A Ga-for-Si substitution (site 1 of 3) in 6H-carborundum (P63mc, No. 186) (site fraction 1/24) was studied in DFT-LDA (remark: doubtful: it includes the strain energy of another functional's geometry), where its substitution energy equals 2.72 eV.
Sn substituting for In in Zn3InGaO6 (R3m) (1 in 4) was studied in MACE-MPA-0 (machine-learned potential), where its substitution energy equals 0.11 eV.